First-principles data

According to HSE06 hybrid DFT, a (001)-oriented PdTeI surface in P4$_2$/mmc (11.2 Å thin film) has a calculated lowest direct bandgap of 0.544 eV.